{"formula": "K3NaIrO6", "sg": "R-3c", "case": "iridium-193 Mössbauer spectra", "xc": "DFT (r2SCAN)", "δ(Ir) relative to metallic Ir [mm/s]": 2.51}
{"formula": "TiCrMnIr", "sg": "F-43m", "case": "193Ir Mössbauer spectrum", "xc": "DFT (r2SCAN)", "δ(Ir) relative to metallic Ir [mm/s]": 1.23, "quadrupolar splitting for Ir [mm/s]": 0.00}
{"formula": "Sr2IrSi3", "sg": "Fmmm", "case": "iridium-193 Mössbauer spectra", "xc": "DFT (r2SCAN)", "δ(Ir) relative to metallic Ir [mm/s]": 0.85}
{"formula": "Nb3Rh3Ir2", "sg": "Pmmm", "case": "iridium-193 Mössbauer spectra", "xc": "DFT (r2SCAN)", "δ(Ir) relative to metallic Ir [mm/s]": 1.15}
{"formula": "Sc2NiIr", "sg": "Fm-3m", "case": "193Ir Mössbauer spectrum", "xc": "DFT (r2SCAN)", "δ(Ir) relative to metallic Ir [mm/s]": 2.27, "quadrupolar splitting for Ir [mm/s]": 0.00}
{"formula": "ScCoIrGa", "sg": "F-43m", "case": "iridium-193 Mössbauer spectra", "xc": "DFT (r2SCAN)", "δ(Ir) relative to metallic Ir [mm/s]": 0.43}
{"formula": "YIrGe", "sg": "Pnma", "case": "iridium-193 Mössbauer spectra", "xc": "DFT (r2SCAN)", "δ(Ir) relative to metallic Ir [mm/s]": -0.03}
{"formula": "Ba2IrPdZn6", "sg": "Fm-3m", "case": "iridium-193 Mössbauer spectra", "xc": "DFT (r2SCAN)", "δ(Ir) relative to metallic Ir [mm/s]": 0.50, "quadrupolar splitting for Ir [mm/s]": 0.00}
{"formula": "Hf3NiIr2ZnGa2", "sg": "Amm2", "case": "iridium-193 Mössbauer spectra", "xc": "DFT (r2SCAN)", "δ(Ir) relative to metallic Ir [mm/s]": 1.52}
{"formula": "LaIr2Al10", "sg": "Cmcm", "case": "193Ir Mössbauer spectrum", "xc": "DFT (r2SCAN)", "δ(Ir) relative to metallic Ir [mm/s]": 0.13}
{"formula": "V6RhIr", "sg": "Pm-3", "case": "193Ir Mössbauer spectrum", "xc": "DFT (r2SCAN)", "δ(Ir) relative to metallic Ir [mm/s]": 2.42, "quadrupolar splitting for Ir [mm/s]": 0.00}
{"formula": "IrPt2", "sg": "I4/mmm", "case": "iridium-193 Mössbauer spectra", "xc": "DFT (r2SCAN)", "δ(Ir) relative to metallic Ir [mm/s]": -0.51}
{"formula": "Y4IrAg3", "sg": "P4/mmm", "case": "iridium-193 Mössbauer spectra", "xc": "DFT (r2SCAN)", "δ(Ir) relative to metallic Ir [mm/s]": 1.67}
{"formula": "TiTaFe2Ir2Al2", "sg": "P-4m2", "case": "iridium-193 Mössbauer spectra", "xc": "DFT (r2SCAN)", "δ(Ir) relative to metallic Ir [mm/s]": 1.15}
{"formula": "ScTiIr", "sg": "Pnma", "case": "iridium-193 Mössbauer spectra", "xc": "DFT (r2SCAN)", "δ(Ir) relative to metallic Ir [mm/s]": 2.72}
{"formula": "half-Heusler HfIrAs", "case": "iridium-193 Mössbauer spectra", "xc": "DFT (r2SCAN)", "δ(Ir) relative to metallic Ir [mm/s]": 0.40, "quadrupolar splitting for Ir [mm/s]": 0.00}
{"formula": "HfCoIrGa", "sg": "F-43m", "case": "iridium-193 Mössbauer spectra", "xc": "DFT (r2SCAN)", "δ(Ir) relative to metallic Ir [mm/s]": 0.78}
{"formula": "Co2Ni2Ir", "sg": "C2/m", "case": "iridium-193 Mössbauer spectra", "xc": "DFT (r2SCAN)", "δ(Ir) relative to metallic Ir [mm/s]": 0.85}
{"formula": "LaNiIrSnP", "sg": "P4/nmm", "case": "193Ir Mössbauer spectrum", "xc": "DFT (r2SCAN)", "δ(Ir) relative to metallic Ir [mm/s]": -0.80}
{"formula": "DyIrGe2", "sg": "Immm", "case": "iridium-193 Mössbauer spectra", "xc": "DFT (r2SCAN)", "δ(Ir) relative to metallic Ir [mm/s]": 0.19}
{"formula": "Y2Ni2Ir2P3", "sg": "I-4m2", "case": "iridium-193 Mössbauer spectra", "xc": "DFT (r2SCAN)", "δ(Ir) relative to metallic Ir [mm/s]": -0.51}
{"formula": "CaIrVO6", "sg": "C2/c", "case": "iridium-193 Mössbauer spectra", "xc": "DFT (r2SCAN)", "δ(Ir) relative to metallic Ir [mm/s]": 0.14}
{"formula": "KNa2IrCl6", "sg": "R3", "case": "iridium-193 Mössbauer spectra", "xc": "r²SCAN+rVV10", "δ(Ir) relative to metallic Ir [mm/s]": -2.10}
{"formula": "Hf2Ni2Ir2ZnAl", "sg": "P-4m2", "case": "iridium-193 Mössbauer spectra", "xc": "DFT (r2SCAN)", "δ(Ir) relative to metallic Ir [mm/s]": 1.42}